First-principles data

With LAK on r2SCAN geometries, we obtain for beryllium-doped InAlP₂ (P-4m2) containing 3.4×10²⁰ cm⁻³ of substitutional Be_Al (3.12% of that sublattice) (ordered alloy, periodic dopants in charge state q = 0, undoped lattice parameters from r2SCAN, w/o SOC) (remark: not checked against measurements) an EC at 0.21 of ΓZ minus E_CBM (undoped host) of 0.137 eV, a shift on doping of the conduction valley located 0.21 of the way from Γ to Z relative to the conduction band minimum of -0.006 eV, a R-valley energy referenced to the CBM in the undoped host of 0.323 eV and a change on doping in the energy of the conduction valley at R relative to the band edge of -0.018 eV.
With r2SCAN, we obtain for InAlP2 (P-4m2) with Zn on 12.5% of the Al sites (1.4×10²¹ cm⁻³) (ordered alloy, periodic array of neutral dopants, at the undoped r2SCAN lattice, no spin-orbit coupling) (remark: not checked against measurements) an EC at 0.21 of ΓZ minus E_CBM (undoped host) of 0.134 eV, a shift on doping of the conduction valley located 0.21 of the way from Γ to Z relative to the conduction band minimum of -0.024 eV, a R-valley energy referenced to the CBM in the undoped host of 0.267 eV and a change on doping in the energy of the conduction valley at R relative to the band edge of -0.055 eV.
With TASK on r2SCAN geometries, we obtain for InAlP2 (P-4m2) with Si on 3.12% of the Al sites (3.4×10²⁰ cm⁻³) (ordered alloy, periodic array of neutral dopants, at the undoped r2SCAN lattice, no spin-orbit coupling) (remark: not checked against measurements) an EC at 0.21 of ΓZ minus E_CBM (undoped host) of 0.109 eV, a shift on doping of the conduction valley located 0.21 of the way from Γ to Z relative to the conduction band minimum of -0.023 eV, a R-valley energy referenced to the CBM in the undoped host of 0.103 eV and a change on doping in the energy of the conduction valley at R relative to the band edge of 0.040 eV.
With HSE06 on r2SCAN geometries, we obtain for Se-doped InAlP₂ (P4̅m2), 6.25% Se_P, 1.4×10²¹ cm⁻³ (ordered alloy, periodic dopants in charge state q = 0, undoped lattice parameters from r2SCAN, w/o SOC) (remark: not checked against measurements) an EC at 0.21 of ΓZ minus E_CBM (undoped host) of 0.135 eV, a shift on doping of the conduction valley located 0.21 of the way from Γ to Z relative to the conduction band minimum of -0.004 eV, a R-valley energy referenced to the CBM in the undoped host of 0.323 eV and a change on doping in the energy of the conduction valley at R relative to the band edge of -0.002 eV.